1. Mg2SnGeO6 [R3]: DFT-PBE (remark: doubtful) harmonic average of the effective mass of holes over crystal directions 2.262 m₀